Calculated properties

CsSe2 (C2/c, no. 15)
functional: r2SCAN+rVV10
nearest neighbours (Se–Se): 2.40 Å
nearest neighbours (Cs–Se): 3.71 Å

Sr3YTe4 (Cmmm, no. 65)
functional: r2SCAN+rVV10
nearest neighbours (Y–Te): 3.15 Å
nearest neighbours (Sr–Te): 3.25 Å